Simulation summary

Crystal  System  Method  Result
first saddle point on the reaction path for Hf–O bond rupture by HF in water-solvated Hf(OH)3-OHf(OH)3 (cluster model for HfO2)  4 further explicit waters, etchant at 1 mol/L, a path on which the metal first binds the new group; at this point: Hf-F forms  B3LYP-D4/C-PCM  Hf-O bond distance (bond to the leaving group) 2.136 Å; magnitude of the imaginary wavenumber 104 1/cm; bond-forming Hf–F distance 3.103 Å; angle between the forming bond and the leaving-group bond 80 deg
transition state in the aqueous cleavage of the Hf-O bond of Hf(OH)3-OSi(OH)3 (a cluster model of a silicate of Hf) by acid hydrolysis with H3O⁺  3 further explicit waters, etchant at 1 mol/L, hydrolysis; at this point: Hf-O breaks  B3LYP-D4/C-PCM  Hf-O bond distance (bond to the leaving group) 2.772 Å; magnitude of the imaginary wavenumber 61 1/cm